trigonal HgMnTe₂ (P3m1) by LDA (remark: not the ground state) => volume per atom 30.5 Å³ per atom